| compound | space group | system | functional | remark | static permittivity | measured |
|---|---|---|---|---|---|---|
| BBrMg2N2 | C2/c | external pressure of 2 GPa | DFT-r2SCAN | - | 8.9 | - |
| orthorhombic LaYO3 | Pnma | -1.2% biaxial strain in the (001) plane | DFT-PBEsol | - | 49.9 | LaYO3 (Pnma): static permittivity 29 (film, La2O3 and Y2O3 combined 1:1) |
| BClN2Zn2 | C2/c | - | DFT-r2SCAN | - | 8.9 | - |
| LiNbO3-type zinc metatitanate | - | - | DFT-r2SCAN | - | 33.5 | ZnTiO3 (ilmenite, R-3): static permittivity 19 (ceramic, microwave, 10 GHz) |
| GaInN3Sc | P3m1 | - | DFT-PBEsol | - | 48.4 | - |
| Al2Se5 | I4/m | - | DFT-r2SCAN | - | 22.9 | - |
| Ba2H6Os | Fm-3m | - | r2SCAN+D3(BJ)-ATM | - | 10.4 | - |
| H6NaRb2Rh | P-3m1 | - | DFT-r2SCAN | - | 5.9 | - |
| H2Rb2Se | C2/c | - | DFT-r2SCAN | - | 6.4 | - |
| Br4RaSr | R-3m | - | DFT-r2SCAN | - | 8.1 | - |
| F6KNa3Rb2 | C2 | - | DFT-r2SCAN | - | 9.7 | - |
| titanium dioxide-B | - | - | DFT-r2SCAN | - | 29.8 | TiO2 (rutile, P42/mnm): static permittivity 85 (microwave substrate) |
| AsMg2P3Si2 | C2 | - | r2SCAN+D4 | - | 10.2 | - |
| Ba2OTe | P4/nmm | - | DFT-PBEsol | - | 17.3 | - |
| MgZn3STe3 | R3m | - | DFT-r2SCAN | - | 9.7 | - |
| Br5Cs2ITi | I4mm | (110) plane strained biaxially by +1% | DFT-PBEsol | doubtful | 9.0 | - |
| LiSnGaF6 | P312 | - | DFT-PBEsol | - | 17.4 | - |
| Ga2Al2S2TeSe3 | P1 | - | DFT-r2SCAN | - | 9.2 | - |
| Cd2Zn3S2Se3 | Imm2 | -0.75% uniaxial strain along [010] | DFT-r2SCAN | - | 9.6 | - |
| AlIn3S2Si2 | C2 | - | DFT-PBEsol | doubtful | 16.0 | - |
| Al2Ga2S7Sr2Te | Cm | uniaxial strain ε = +2.4% along [100] | DFT-PBEsol | - | 10.2 | - |
| Al3InP2Sb2 | Cm | - | DFT-PBEsol | doubtful | 13.5 | - |
| AlGaV2O8 | C2/m | - | r2SCAN+D3(BJ)-ATM | - | 9.7 | - |
| Li2ZnBrCl3 | Cm | - | DFT-r2SCAN | - | 4.8 | - |
| H5KRb4 | R-3m | (0001) plane strained biaxially by -2% | DFT-PBEsol | - | 8.0 | - |
| O6PdV2 | C2/m | - | DFT-PBEsol | - | 9.6 | - |
| MgN2Zr | R-3m | external pressure of 15 GPa | DFT-PBEsol | - | 37.3 | - |
| Ag3K2RbSb2 | R-3m | - | DFT-r2SCAN | - | 11.5 | - |
| CdMg2S4Zn | P-4m2 | - | r2SCAN+D4 | - | 7.4 | - |
| InKO2 | P6_3/mmc | (11-20) plane strained biaxially by +1% | r2SCAN+D4 | - | 9.7 | - |
| digallium pentatelluride | I4/m | uniaxial strain ε = +2.4% along [001] | DFT-PBEsol | doubtful | 25.4 | - |
| NaInH4 | Cmcm | - | DFT-r2SCAN | - | 7.6 | - |